DFT results

[GFN1-xTB (tight binding)] GeSi2 (space group I-4m2): directional harmonic mean hole mass ⟨1/m_h*⟩⁻¹ = 0.245 mₑ
[DFT-PBEsol] MgZn2S3 (space group Cc), +3.6% shear strain between [001] and [010]: directional harmonic mean hole mass ⟨1/m_h*⟩⁻¹ = 0.452 mₑ